Relaxed structures from a DFT study of interstitial H in amorphous In-Sb oxide (In:Sb = 5:1)

They can include metastable forms and reference structures, such as a clean host or a free molecule. Learned potentials proposed many of the starting structures, and made any amorphous part.

A periodic cell (HIn50O100Sb10, charge +1), relaxed in HSE06:
161
Lattice="12.938 0 0 0 12.938 0 0 0 12.938" pbc="T T T"
In 7.531 0.17 0.081
O 2.956 7.404 0.062
In 4.46 12.044 0.079
O 0.685 0.505 0.282
Sb 10.899 4.441 0.359
O 10.205 9.233 0.41
O 8.466 11.265 0.483
In 11.777 1.425 0.582
In 3.269 5.047 0.579
O 7.305 8.943 0.773
O 2.105 10.935 0.878
O 5.572 2.82 1.062
In 3.054 9.176 1.092
In 10.751 11.26 1.074
O 3.407 0.56 1.19
O 2.577 3.139 1.235
O 12.33 3.414 1.249
In 0.15 6.763 1.187
In 5.799 7.498 1.293
O 11.233 6.016 1.433
O 7.575 6.221 1.397
In 7.577 3.142 1.586
O 6.044 12.011 1.647
O 9.527 3.991 1.739
O 8.133 1.117 1.943
O 4.725 5.764 1.853
O 1.565 5.544 2.033
In 1.648 12.643 2.027
O 1.234 8.301 2.22
In 7.469 10.413 2.27
In 4.159 2.224 2.428
O 4.568 8.801 2.357
O 10.897 1.143 2.53
O 12.356 11.516 2.478
In 0.928 3.531 2.669
O 9.443 11.569 2.901
O 0.973 1.404 3.178
In 8.399 6.89 3.194
O 6.717 4.144 3.309
O 8.726 8.886 3.312
In 0.406 9.838 3.35
Sb 9.233 0.641 3.479
In 10.276 4.038 3.676
Sb 5.225 5.431 3.713
In 1.955 6.837 3.75
O 6.357 7.08 3.681
O 1.804 11.326 3.696
O 3.902 3.961 3.827
In 5.745 12.358 3.844
In 12.32 0.252 3.902
O 6.295 10.331 3.992
O 4.664 1.129 4.057
O 8.971 2.505 4.237
O 12.212 3.636 4.155
O 3.911 6.823 4.326
O 11.642 9.256 4.428
In 4.996 8.766 4.477
In 9.778 10.153 4.496
O 7.72 12.921 4.459
O 1.478 4.976 4.598
O 9.071 5.513 4.582
O 12.048 6.348 4.63
O 10.523 0.211 4.9
O 1.09 8.351 4.926
In 7.343 3.578 5.239
O 5.739 5.017 5.571
Sb 12.742 4.797 5.683
O 3.52 10.052 5.659
In 2.014 11.578 5.716
In 3.07 4.164 5.792
Sb 12.325 7.926 5.789
O 0.017 12.556 5.88
O 5.609 12.233 5.994
O 2.621 0.525 6.113
O 9.401 10.98 6.302
In 4.622 1.041 6.416
O 6.54 2.107 6.504
O 0.978 3.488 6.538
O 11.007 4.398 6.511
O 10.486 7.786 6.494
In 7.645 12.268 6.489
In 0.896 1.43 6.743
O 5.096 8.353 6.7
In 9.425 5.934 6.77
H 7.35 1.721 6.88
O 3.382 5.849 6.918
O 0.249 6.35 6.9
O 8.404 3.965 7.035
In 10.808 12.617 6.967
O 3.844 2.848 7.11
O 12.531 9.368 7.109
O 9.033 0.873 7.232
In 5.396 6.334 7.224
In 10.025 2.682 7.496
Sb 3.737 9.518 7.503
O 11.828 1.55 7.562
O 7.451 6.336 7.596
O 2.271 10.985 7.795
O 2.296 8.375 8.064
In 10.594 9.332 8.081
In 1.968 6.269 8.264
O 7.041 12.055 8.463
O 8.633 9.292 8.601
O 10.623 11.449 8.719
O 4.348 0.654 8.762
O 1.581 1.348 8.786
In 7.287 4.131 8.882
O 9.787 6.34 8.883
In 0.761 9.694 8.919
O 5.224 5.007 8.972
In 3.447 2.705 9.126
O 4.456 10.247 9.098
O 2.099 4.358 9.343
In 8.008 7.486 9.29
In 2.641 12.478 9.304
O 12.26 4.005 9.407
O 9.323 3.322 9.482
O 5.859 7.684 9.536
In 12.671 1.909 9.575
In 8.501 11.182 9.561
O 11.9 8.906 9.696
In 6.219 0.454 9.789
O 6.366 2.545 9.875
O 0.577 11.625 9.919
O 0.767 6.524 9.996
O 11.052 0.954 10.231
In 10.526 4.979 10.159
O 3.458 6.905 10.295
O 7.221 5.561 10.556
Sb 5.254 6.106 10.61
Sb 0.707 4.553 10.697
O 8.198 0.1 10.828
O 1.836 9.237 10.824
In 5.281 9.293 10.804
In 11.366 11.947 10.766
In 9.295 1.861 11.046
O 7.127 10.234 11.072
O 9.809 10.45 11.071
O 3.682 2.41 11.166
O 0.773 2.711 11.311
Sb 1.889 7.387 11.392
O 8.793 7.944 11.364
O 2.834 12.529 11.414
In 11.478 8.899 11.677
O 12.068 5.139 11.768
O 5.716 0.358 11.902
In 5.628 2.715 11.896
In 1.333 11.137 11.895
O 4.809 4.789 11.954
O 9.566 5.132 12.052
O 1.768 5.42 12.079
O 5.836 7.324 12.097
O 10.69 2.77 12.324
Sb 8.503 9.641 12.324
O 12.284 10.742 12.306
In 7.969 6.345 12.372
O 0.204 7.795 12.387
In 2.294 1.621 12.455
O 7.735 2.36 12.486
O 4.351 10.051 12.469
O 10.617 12.856 12.724

A periodic cell (HIn50O100Sb10, charge +1), relaxed in r2SCAN:
161
Lattice="12.938 0 0 0 12.938 0 0 0 12.938" pbc="T T T"
O 3.017 7.44 0.053
O 0.629 0.472 0.224
Sb 10.88 4.448 0.368
O 10.17 9.229 0.434
In 11.723 1.412 0.569
In 3.263 5.014 0.584
O 8.297 11.208 0.554
O 7.298 8.861 0.823
O 1.945 10.866 0.892
O 5.588 2.772 1.105
In 3.062 9.208 1.112
In 10.752 11.214 1.122
O 3.4 0.514 1.177
O 2.578 3.098 1.241
In 0.11 6.766 1.171
O 12.307 3.406 1.276
In 5.758 7.449 1.279
O 11.169 6.048 1.433
O 7.524 6.114 1.372
In 7.585 3.075 1.654
O 9.517 3.959 1.758
O 4.716 5.715 1.863
O 5.901 11.96 1.907
H 6.445 12.776 1.86
O 7.974 0.942 1.96
O 1.545 5.525 1.993
In 1.604 12.617 2.009
O 1.259 8.267 2.198
O 4.572 8.78 2.38
In 7.501 10.3 2.377
O 10.808 1.147 2.526
In 4.155 2.148 2.462
O 12.376 11.56 2.495
In 0.933 3.522 2.684
O 9.439 11.481 2.947
O 0.961 1.39 3.14
In 8.428 6.797 3.131
O 8.763 8.801 3.328
In 0.476 9.84 3.312
O 6.741 4.089 3.37
Sb 9.164 0.543 3.504
In 10.252 3.925 3.713
Sb 5.243 5.365 3.724
In 1.942 6.794 3.719
O 6.378 7.014 3.692
O 1.899 11.304 3.666
O 3.91 3.886 3.814
In 12.275 0.319 3.915
O 4.729 1.069 4.091
O 6.314 10.199 4.077
O 8.846 2.426 4.177
O 12.204 3.523 4.201
In 5.623 12.154 4.151
O 3.902 6.742 4.338
O 11.723 9.146 4.3
O 1.501 4.88 4.54
O 9.163 5.511 4.548
In 4.973 8.659 4.504
In 9.847 10.013 4.546
O 12.17 6.314 4.552
O 7.687 12.785 4.553
O 10.48 0.255 4.931
O 1.193 8.345 4.927
In 7.19 3.348 5.313
O 5.659 4.931 5.62
O 3.54 10.058 5.63
Sb 12.766 4.769 5.672
Sb 12.397 7.903 5.743
In 1.997 11.576 5.701
In 3.103 4.2 5.792
O 0.014 12.559 5.866
O 2.586 0.561 6.024
O 5.469 12.198 6.213
O 10.521 7.754 6.387
O 9.916 10.755 6.385
In 4.543 1.11 6.451
O 11.021 4.402 6.502
O 6.491 1.933 6.609
O 1.002 3.534 6.612
In 7.449 0.035 6.665
In 9.417 5.919 6.704
O 5.118 8.354 6.713
In 0.925 1.465 6.767
O 8.416 3.921 6.938
O 3.355 5.905 6.912
O 0.269 6.339 6.889
In 10.92 12.545 6.966
O 12.604 9.343 7.072
O 3.77 2.894 7.166
In 5.366 6.326 7.254
O 9.233 0.826 7.39
In 10.084 2.694 7.451
Sb 3.766 9.562 7.497
O 11.899 1.55 7.605
O 7.429 6.231 7.626
O 2.282 11.026 7.774
In 10.599 9.351 7.954
O 2.324 8.41 8.077
In 1.963 6.303 8.288
O 7.009 12.074 8.488
O 8.632 9.266 8.558
O 4.37 0.711 8.823
O 1.644 1.371 8.815
In 7.286 4.132 8.787
O 9.82 6.42 8.813
O 10.632 11.467 8.793
In 0.766 9.709 8.91
O 5.158 4.931 8.986
O 4.434 10.298 9.135
In 3.49 2.767 9.196
In 8 7.479 9.28
In 2.684 12.481 9.317
O 9.379 3.455 9.387
O 12.279 4.034 9.423
O 2.127 4.403 9.393
O 5.824 7.659 9.477
In 8.513 11.154 9.479
In 12.732 1.921 9.597
O 11.875 8.952 9.669
In 6.247 0.478 9.831
O 6.502 2.565 9.94
O 0.596 11.659 9.914
O 0.744 6.574 10.014
In 10.576 5.101 10.126
O 3.446 6.926 10.287
O 11.143 1.015 10.393
O 7.218 5.566 10.515
Sb 5.238 6.086 10.597
O 8.353 0.18 10.685
Sb 0.713 4.592 10.725
In 11.313 11.961 10.738
O 1.858 9.293 10.829
In 5.24 9.268 10.806
In 9.319 2.04 10.902
O 7.093 10.218 11.044
O 9.738 10.48 11.112
O 3.758 2.383 11.229
O 0.804 2.748 11.352
Sb 1.89 7.439 11.414
O 8.802 7.929 11.365
O 2.868 12.537 11.442
In 11.417 8.922 11.65
O 12.076 5.203 11.802
In 5.715 2.711 11.948
In 1.281 11.183 11.899
O 5.941 0.346 11.986
O 4.839 4.786 11.988
O 9.563 5.119 12.012
O 1.765 5.468 12.113
O 5.828 7.349 12.063
O 10.707 2.79 12.306
Sb 8.439 9.621 12.338
O 12.195 10.817 12.31
In 7.95 6.311 12.355
O 0.195 7.878 12.403
In 2.289 1.634 12.477
O 7.853 2.42 12.504
O 4.395 10.088 12.526
In 8.05 0.224 12.808
In 4.508 12.108 12.916
O 10.352 12.879 12.858

A periodic cell (HIn50O100Sb10, charge +1), relaxed in HSE06:
161
Lattice="12.938 0 0 0 12.938 0 0 0 12.938" pbc="T T T"
O 2.978 7.453 0.054
O 0.627 0.5 0.257
Sb 10.898 4.452 0.376
O 10.171 9.266 0.415
O 8.276 11.219 0.542
In 11.71 1.411 0.571
In 3.269 5.013 0.584
O 7.298 8.887 0.81
O 1.948 10.864 0.89
O 5.595 2.763 1.101
In 0.149 6.766 1.147
In 3.072 9.214 1.096
In 10.741 11.238 1.103
O 3.393 0.512 1.159
O 2.586 3.103 1.256
O 12.306 3.394 1.27
In 5.777 7.444 1.298
O 11.226 6.034 1.428
O 7.561 6.17 1.388
In 7.59 3.071 1.645
O 9.525 3.966 1.753
O 4.728 5.702 1.864
O 5.91 11.98 1.905
H 6.454 12.789 1.857
O 7.98 0.96 1.97
O 1.552 5.518 1.991
In 1.613 12.616 2.006
O 1.255 8.264 2.201
In 4.161 2.151 2.45
O 4.553 8.751 2.367
In 7.497 10.305 2.368
O 10.811 1.135 2.534
O 12.342 11.516 2.492
In 0.917 3.51 2.675
O 9.417 11.49 2.93
O 0.945 1.375 3.14
In 8.408 6.819 3.179
In 0.457 9.815 3.315
O 6.741 4.092 3.36
O 8.747 8.816 3.352
Sb 9.167 0.553 3.499
In 10.24 3.943 3.706
Sb 5.243 5.361 3.725
In 1.944 6.78 3.712
O 6.36 7.015 3.686
O 1.828 11.313 3.686
O 3.935 3.878 3.847
In 12.277 0.277 3.894
O 6.27 10.203 4.036
O 4.643 1.02 4.06
In 5.643 12.168 4.142
O 8.869 2.43 4.19
O 12.186 3.553 4.181
O 3.899 6.735 4.321
O 11.721 9.127 4.322
O 1.488 4.876 4.536
In 4.959 8.656 4.495
In 9.872 10.047 4.506
O 7.697 12.796 4.546
O 9.147 5.509 4.566
O 12.141 6.301 4.579
O 10.484 0.21 4.898
O 1.172 8.306 4.916
In 7.226 3.398 5.315
O 5.707 4.968 5.603
O 3.531 10.052 5.644
Sb 12.754 4.76 5.661
In 1.997 11.576 5.71
In 3.076 4.187 5.796
Sb 12.393 7.878 5.753
O 0.003 12.575 5.867
O 2.569 0.54 6.087
O 5.477 12.238 6.193
In 4.526 1.13 6.4
O 10.547 7.719 6.436
O 9.965 10.735 6.354
O 6.465 1.955 6.521
O 11.021 4.392 6.507
O 0.979 3.502 6.568
In 7.428 0.087 6.652
In 9.423 5.915 6.736
O 5.088 8.332 6.705
In 0.895 1.448 6.781
O 3.375 5.87 6.919
O 0.285 6.31 6.875
In 10.897 12.555 6.934
O 8.406 3.931 6.99
O 12.616 9.298 7.084
O 3.75 2.885 7.17
In 5.387 6.316 7.244
O 9.233 0.855 7.323
In 10.082 2.706 7.47
Sb 3.753 9.537 7.495
O 11.881 1.545 7.638
O 7.446 6.272 7.63
O 2.282 10.998 7.778
In 10.605 9.369 7.935
O 2.328 8.385 8.08
In 1.97 6.279 8.271
O 7.042 12.132 8.486
O 8.659 9.277 8.575
O 4.354 0.698 8.842
O 1.615 1.351 8.823
In 7.302 4.159 8.843
O 10.608 11.489 8.756
O 9.8 6.375 8.853
In 0.773 9.679 8.907
O 5.211 4.991 8.991
O 4.446 10.259 9.11
In 3.443 2.714 9.197
In 8.016 7.495 9.286
In 2.672 12.469 9.304
O 9.394 3.421 9.423
O 12.288 4.03 9.439
O 2.126 4.389 9.388
O 5.863 7.679 9.532
In 8.506 11.164 9.48
In 12.721 1.929 9.613
O 11.863 9.006 9.68
In 6.241 0.501 9.83
O 6.473 2.581 9.938
O 0.606 11.621 9.902
O 0.773 6.559 10.005
In 10.581 5.073 10.154
O 3.469 6.928 10.309
O 11.197 0.978 10.467
O 7.227 5.57 10.559
Sb 5.258 6.103 10.618
O 8.344 0.198 10.693
Sb 0.727 4.59 10.724
In 11.369 11.911 10.656
O 1.85 9.273 10.824
In 5.256 9.283 10.808
In 9.356 2.004 10.93
O 7.099 10.229 11.041
O 9.734 10.513 11.112
O 3.748 2.372 11.233
O 0.825 2.754 11.338
Sb 1.898 7.429 11.401
O 8.792 7.957 11.375
O 2.844 12.527 11.427
In 11.429 8.943 11.659
O 12.096 5.175 11.8
In 5.704 2.717 11.944
In 1.295 11.159 11.891
O 5.934 0.348 11.973
O 4.825 4.786 11.973
O 9.596 5.16 12.04
O 1.78 5.467 12.102
O 5.824 7.338 12.097
O 10.707 2.805 12.316
Sb 8.441 9.646 12.332
O 12.202 10.842 12.288
In 7.976 6.34 12.373
O 0.189 7.857 12.373
In 2.28 1.636 12.483
O 7.847 2.414 12.505
O 4.385 10.113 12.503
In 8.041 0.231 12.811
In 4.501 12.126 12.893
O 10.312 12.912 12.909

A periodic cell (HIn50O100Sb10, charge +1), relaxed in r2SCAN:
161
Lattice="12.938 0 0 0 12.938 0 0 0 12.938" pbc="T T T"
In 7.563 0.146 0.077
O 3.008 7.396 0.063
In 4.451 12.034 0.075
O 0.685 0.462 0.279
Sb 10.879 4.441 0.403
O 10.202 9.194 0.419
O 8.476 11.236 0.51
In 11.789 1.427 0.585
In 3.267 5.054 0.597
O 7.313 8.896 0.777
O 2.112 10.936 0.9
O 5.578 2.829 1.093
In 3.056 9.168 1.113
In 10.779 11.23 1.086
O 3.418 0.55 1.228
O 2.566 3.135 1.236
In 0.105 6.771 1.21
O 12.342 3.426 1.276
In 5.784 7.478 1.291
O 7.551 6.164 1.409
O 11.175 6.038 1.477
In 7.582 3.133 1.624
O 6.065 11.976 1.614
O 9.524 3.966 1.796
O 4.745 5.739 1.877
O 8.086 1.072 1.993
O 1.565 5.559 2.023
In 1.646 12.63 2.066
O 1.257 8.297 2.212
In 7.506 10.36 2.292
In 4.142 2.227 2.438
O 4.564 8.765 2.393
O 10.897 1.18 2.545
O 12.41 11.566 2.5
In 0.944 3.549 2.702
O 9.478 11.545 2.919
O 1.013 1.416 3.203
In 8.454 6.868 3.165
O 8.739 8.882 3.336
In 0.457 9.851 3.343
O 6.753 4.096 3.383
Sb 9.245 0.608 3.497
Sb 5.267 5.393 3.74
In 1.973 6.834 3.743
O 6.402 7.05 3.737
O 1.904 11.288 3.723
In 5.792 12.373 3.722
O 3.906 3.935 3.815
In 10.26 3.985 3.753
In 12.323 0.32 3.937
O 6.266 10.337 3.989
O 4.731 1.136 4.063
O 12.219 3.569 4.199
O 8.937 2.45 4.288
O 11.698 9.166 4.331
O 3.932 6.779 4.366
In 5.031 8.716 4.497
In 9.849 10.12 4.523
O 7.743 12.835 4.516
O 1.5 4.934 4.562
O 9.144 5.551 4.583
O 12.151 6.345 4.579
O 10.522 0.221 4.935
O 1.192 8.377 4.955
In 7.231 3.364 5.331
O 5.672 4.92 5.629
Sb 12.763 4.793 5.686
In 3.103 4.236 5.789
Sb 12.384 7.926 5.774
O 3.692 10.194 5.761
In 1.972 11.534 5.762
O 0.039 12.563 5.902
O 5.547 12.229 5.95
O 2.617 0.508 6.07
H 5.112 11.377 6.109
In 4.546 1.144 6.367
O 9.86 10.809 6.392
O 6.503 1.845 6.509
O 11.01 4.401 6.502
O 10.53 7.755 6.456
In 7.574 0.027 6.611
O 1.016 3.551 6.605
In 9.415 5.921 6.743
O 5.094 8.329 6.722
In 0.964 1.483 6.775
O 3.359 5.914 6.936
O 0.263 6.349 6.908
O 8.401 3.904 7.013
In 10.963 12.559 6.999
O 3.776 2.901 7.139
O 12.593 9.397 7.068
In 5.383 6.307 7.259
O 9.281 0.838 7.414
In 10.103 2.709 7.538
O 11.93 1.573 7.587
O 7.438 6.271 7.615
Sb 3.726 9.469 7.574
O 2.254 10.967 7.833
In 10.576 9.393 7.961
O 2.26 8.354 8.094
In 1.943 6.239 8.31
O 7.025 12.092 8.405
O 8.611 9.292 8.574
O 4.357 0.657 8.739
O 1.643 1.371 8.822
O 10.653 11.47 8.811
In 7.301 4.107 8.865
O 9.783 6.329 8.863
In 0.725 9.706 8.941
O 5.165 4.936 8.988
O 4.467 10.26 9.14
In 3.525 2.757 9.174
In 8.014 7.483 9.282
In 2.658 12.484 9.332
O 12.247 4.006 9.438
O 2.097 4.354 9.399
O 9.321 3.342 9.499
O 5.833 7.653 9.498
In 8.512 11.194 9.5
In 12.717 1.896 9.605
O 11.862 8.891 9.648
In 6.208 0.448 9.802
O 6.339 2.55 9.888
O 0.577 11.664 9.948
O 0.728 6.535 10.029
In 10.516 5.003 10.188
O 11.071 0.99 10.277
O 3.439 6.902 10.287
O 7.208 5.543 10.546
Sb 5.236 6.08 10.606
Sb 0.686 4.557 10.743
O 8.205 0.087 10.814
O 1.838 9.262 10.839
In 5.284 9.258 10.83
In 11.341 11.966 10.802
In 9.299 1.868 11.05
O 7.117 10.241 11.059
O 9.793 10.441 11.074
O 3.695 2.41 11.208
O 8.799 7.921 11.349
O 0.753 2.711 11.378
Sb 1.882 7.402 11.416
O 2.86 12.529 11.447
In 11.446 8.881 11.639
O 12.047 5.178 11.816
O 5.724 0.36 11.918
In 5.647 2.71 11.929
In 1.309 11.166 11.928
O 4.816 4.788 11.99
O 9.531 5.102 12.08
O 1.752 5.434 12.118
O 5.837 7.33 12.081
O 10.69 2.775 12.348
Sb 8.498 9.629 12.315
O 12.259 10.729 12.332
In 7.945 6.335 12.375
O 0.203 7.834 12.418
In 2.294 1.622 12.485
O 7.753 2.342 12.514
O 4.37 10.022 12.508
O 10.578 12.862 12.76

A periodic cell (HIn50O100Sb10, charge +1), relaxed in HSE06:
161
Lattice="12.938 0 0 0 12.938 0 0 0 12.938" pbc="T T T"
In 7.535 0.139 0.096
O 2.983 7.391 0.062
In 4.438 12.033 0.076
O 0.682 0.491 0.315
Sb 10.892 4.435 0.406
O 10.206 9.215 0.403
O 8.476 11.245 0.513
In 11.775 1.419 0.603
In 3.274 5.051 0.587
O 7.312 8.924 0.766
O 2.109 10.918 0.912
O 5.583 2.819 1.096
In 3.068 9.158 1.103
In 10.769 11.232 1.086
O 3.406 0.545 1.222
O 2.572 3.14 1.246
In 0.138 6.766 1.183
O 12.335 3.409 1.277
In 5.806 7.467 1.297
O 7.587 6.22 1.407
O 11.225 6.019 1.46
In 7.589 3.111 1.631
O 6.066 11.982 1.611
O 9.527 3.971 1.79
O 4.756 5.72 1.869
O 8.081 1.068 2.019
O 1.565 5.546 2.021
In 1.647 12.627 2.064
O 1.258 8.287 2.21
In 7.513 10.357 2.291
In 4.138 2.23 2.424
O 4.564 8.74 2.377
O 10.882 1.148 2.549
O 12.376 11.521 2.503
In 0.927 3.537 2.696
O 9.457 11.547 2.933
O 0.981 1.4 3.199
In 8.432 6.88 3.198
In 0.45 9.825 3.341
O 6.754 4.102 3.374
O 8.733 8.885 3.358
Sb 9.239 0.609 3.513
In 10.249 3.994 3.741
Sb 5.263 5.386 3.732
In 1.968 6.813 3.736
O 6.383 7.044 3.721
O 1.833 11.305 3.743
In 5.813 12.375 3.714
O 3.929 3.918 3.848
In 12.315 0.271 3.921
O 4.676 1.088 4.018
O 6.241 10.337 3.958
O 12.202 3.603 4.187
O 8.944 2.459 4.299
O 3.926 6.766 4.339
O 11.708 9.151 4.352
In 5.03 8.71 4.482
In 9.872 10.121 4.51
O 7.739 12.847 4.533
O 1.492 4.928 4.566
O 9.141 5.549 4.582
O 12.136 6.343 4.61
O 10.522 0.216 4.924
O 1.186 8.344 4.941
In 7.257 3.422 5.34
O 5.707 4.949 5.608
Sb 12.75 4.792 5.683
In 3.087 4.242 5.803
Sb 12.397 7.915 5.789
O 3.687 10.222 5.769
In 1.964 11.55 5.773
O 5.524 12.262 5.944
O 0.025 12.583 5.906
O 2.592 0.515 6.092
H 5.071 11.421 6.096
In 4.514 1.184 6.267
O 6.462 1.883 6.435
O 9.935 10.799 6.372
O 10.997 4.411 6.506
O 10.574 7.747 6.505
In 7.526 0.092 6.619
O 0.987 3.531 6.575
In 9.411 5.957 6.748
O 5.052 8.328 6.691
In 0.923 1.477 6.771
O 0.293 6.33 6.898
O 3.41 5.888 6.957
In 10.932 12.587 6.992
O 3.744 2.885 7.143
O 8.351 3.958 7.085
O 12.627 9.372 7.077
In 5.446 6.325 7.227
O 9.262 0.888 7.356
In 10.083 2.744 7.542
O 7.491 6.531 7.457
O 11.898 1.588 7.6
Sb 3.722 9.473 7.56
O 2.256 10.955 7.834
In 10.604 9.433 7.954
O 2.281 8.346 8.094
In 1.973 6.231 8.296
O 7.048 12.145 8.417
O 8.66 9.337 8.599
O 4.319 0.637 8.793
O 1.594 1.339 8.817
O 10.647 11.511 8.809
O 9.73 6.269 8.89
In 0.742 9.677 8.943
In 7.314 4.056 8.957
O 5.288 4.997 8.957
O 4.481 10.223 9.12
In 3.429 2.664 9.169
In 8.033 7.523 9.244
In 2.625 12.46 9.341
O 12.25 4.013 9.44
O 2.097 4.339 9.385
O 9.335 3.304 9.532
O 5.88 7.666 9.539
In 8.522 11.223 9.512
In 12.687 1.914 9.602
O 11.865 8.917 9.655
In 6.176 0.431 9.828
O 6.343 2.517 9.931
O 0.766 6.518 10.015
O 0.597 11.618 9.952
In 10.517 4.982 10.205
O 11.093 0.977 10.321
O 3.47 6.882 10.298
O 7.23 5.532 10.575
Sb 5.275 6.086 10.607
Sb 0.697 4.552 10.73
O 8.19 0.085 10.837
O 1.85 9.229 10.836
In 5.305 9.268 10.832
In 11.364 11.952 10.8
In 9.307 1.831 11.085
O 7.123 10.257 11.066
O 9.798 10.463 11.084
O 3.678 2.394 11.213
O 0.769 2.712 11.346
O 8.786 7.949 11.345
Sb 1.9 7.38 11.402
O 2.833 12.513 11.456
In 11.46 8.897 11.641
O 12.064 5.138 11.808
O 5.71 0.346 11.93
In 5.626 2.7 11.94
In 1.33 11.116 11.925
O 4.811 4.779 11.957
O 9.562 5.127 12.096
O 1.766 5.422 12.099
O 5.841 7.313 12.1
Sb 8.503 9.648 12.311
O 12.28 10.727 12.323
O 10.674 2.769 12.374
In 7.976 6.361 12.374
O 0.207 7.804 12.384
In 2.279 1.614 12.488
O 7.745 2.313 12.536
O 4.356 10.033 12.488
O 10.604 12.847 12.766

A periodic cell (HIn50O100Sb10, charge -1), relaxed in r2SCAN:
161
Lattice="12.938 0 0 0 12.938 0 0 0 12.938" pbc="T T T"
O 10.169 0.071 0.082
In 7.847 0.203 0.063
O 2.926 7.451 0.15
O 0.591 0.481 0.244
In 4.566 12.017 0.156
Sb 10.907 4.465 0.353
O 10.12 9.191 0.41
O 8.268 11.133 0.517
In 11.677 1.412 0.621
In 3.268 4.969 0.591
O 7.247 8.776 0.759
O 1.865 10.839 0.972
In 3.096 9.244 1.132
In 10.616 11.228 1.069
O 3.376 0.508 1.201
O 5.603 2.682 1.176
In 0.131 6.774 1.21
In 5.727 7.365 1.174
O 2.562 3.079 1.273
O 12.323 3.426 1.277
O 7.515 6.022 1.287
O 11.183 6.06 1.429
In 7.579 3.173 1.625
O 9.556 3.951 1.733
O 4.643 5.746 1.918
O 5.842 11.807 1.881
O 8.025 1.095 2.034
O 1.554 5.521 2.021
In 1.593 12.652 2.019
O 1.246 8.283 2.226
O 4.641 8.775 2.346
In 7.317 10.262 2.28
O 12.29 11.587 2.445
In 4.142 2.15 2.495
O 10.85 1.304 2.627
In 0.944 3.528 2.693
O 9.402 11.567 2.916
In 8.441 6.794 3.029
O 0.963 1.406 3.167
O 8.754 8.82 3.19
In 0.42 9.889 3.25
O 6.77 4.111 3.375
Sb 9.177 0.608 3.524
O 6.409 7.023 3.628
In 10.319 3.903 3.671
Sb 5.266 5.393 3.727
In 1.982 6.855 3.73
O 1.765 11.391 3.702
In 12.289 0.29 3.909
O 3.93 3.904 3.861
In 5.702 12.219 4.003
O 4.657 1.068 4.119
O 12.284 3.597 4.202
O 6.399 10.22 4.152
O 8.94 2.469 4.332
O 11.698 9.199 4.297
O 9.243 5.531 4.449
O 3.934 6.791 4.381
In 9.771 10.055 4.444
In 5.032 8.705 4.474
O 1.574 4.975 4.61
O 12.232 6.377 4.554
O 7.699 12.869 4.57
O 10.499 0.233 4.923
O 1.21 8.427 4.92
In 7.246 3.425 5.348
O 5.699 4.987 5.588
O 3.493 10.144 5.6
Sb 12.821 4.836 5.683
Sb 12.43 7.978 5.733
In 1.982 11.651 5.717
In 3.168 4.29 5.849
O 12.932 12.611 5.9
O 2.558 0.641 6.079
O 5.47 12.247 6.118
O 9.88 10.748 6.305
In 4.545 1.147 6.377
O 10.604 7.765 6.418
O 11.073 4.434 6.479
O 6.493 1.99 6.609
O 1.038 3.568 6.624
In 9.454 5.971 6.613
In 7.411 0.063 6.664
O 5.104 8.473 6.65
In 0.87 1.507 6.8
O 0.325 6.401 6.897
In 10.869 12.548 6.921
O 8.468 4.002 6.997
O 3.518 5.931 7.048
O 12.601 9.419 7.073
O 3.858 2.952 7.236
In 5.585 6.491 7.186
O 7.628 6.799 7.154
O 9.213 0.868 7.345
In 10.116 2.716 7.393
Sb 3.747 9.629 7.452
O 11.874 1.554 7.674
H 5.126 3.963 7.738
O 2.249 11.07 7.778
In 10.56 9.395 7.895
O 2.299 8.472 8.024
O 5.683 4.615 8.234
In 2.014 6.384 8.281
O 6.977 12.104 8.486
O 8.652 9.28 8.606
O 10.539 11.49 8.712
O 9.765 6.265 8.797
O 4.31 0.667 8.859
O 1.587 1.357 8.852
In 7.462 3.82 8.904
In 0.753 9.726 8.909
O 4.409 10.301 9.118
In 3.349 2.634 9.237
In 7.999 7.43 9.162
O 5.849 7.511 9.304
O 12.311 4.031 9.417
O 2.187 4.453 9.386
In 2.654 12.434 9.371
O 9.473 3.224 9.459
In 8.422 11.132 9.523
In 12.677 1.914 9.679
O 11.822 9.09 9.684
In 6.166 0.392 9.914
O 0.564 11.681 9.909
O 6.375 2.46 10.01
O 0.79 6.617 10.008
In 10.553 4.998 10.133
O 7.227 5.437 10.355
O 3.49 7.401 10.396
Sb 5.116 5.893 10.54
O 11.218 0.868 10.551
In 11.378 11.786 10.575
Sb 0.748 4.628 10.706
In 5.119 9.082 10.733
O 8.244 0.083 10.796
O 1.685 9.391 10.884
O 7.001 10.103 11.01
In 9.375 1.82 11.054
O 9.695 10.47 11.11
O 3.702 2.454 11.272
O 0.839 2.78 11.339
O 8.793 7.864 11.322
Sb 1.871 7.534 11.453
O 2.817 12.545 11.49
In 11.372 8.885 11.667
O 12.106 5.216 11.787
O 5.827 7.243 11.946
O 5.842 0.335 12.048
In 5.673 2.687 12.02
O 9.574 5.115 12.01
In 1.218 11.238 11.971
O 1.85 5.496 12.055
In 7.858 6.211 12.221
O 10.782 2.812 12.265
O 5.008 4.742 12.288
Sb 8.384 9.546 12.285
O 12.12 10.835 12.321
O 0.143 7.855 12.42
In 2.282 1.604 12.497
O 7.835 2.401 12.522
O 4.317 10.048 12.467
